Simulation summary

Within DFT-PBEsol, Ta4GaC2 [Cmcm] is found to have a density of 14.36 g/cm³, an energy above competing phases of 64 meV/atom and a states at Fermi level of 0.38 per eV per atom.